Simulation summary

compound & case & theory & remark & ns(defect) − ns(no defect) within the same atom's sphere \\
\hline
underdense amorphous InGaZnO₄ of density 5.24 g/cm³ & Ga atom (with a share of the trapped electrons; neighbours O at 1.90, 1.91 and 2.06 Å; nearest metal Zn at 2.50 Å; 1.68 Å from the defect) at an O vacancy (charge 0; the missing O was bonded to 2 Ga and 1 Zn; nearest metals Zn at 1.4 Å, Ga at 1.7 Å, Ga at 2.8 Å, Ga at 3.6 Å and In at 3.7 Å) & r2SCAN meta-GGA & a learned potential made the glass & 0.13 \\